Computed values

FePdPtCu (I-4m2, #119) | r²SCAN | magnetic moment: 1.00 Bohr magnetons per atom
AcCuTeO6 (P312, #149) | r²SCAN | magnetic moment: 0.00 Bohr magnetons per atom
orthorhombic CaFeO3 | r²SCAN+U | magnetic moment: 0.80 Bohr magnetons per atom
L10 FeAu | r²SCAN | magnetic moment: 1.56 Bohr magnetons per atom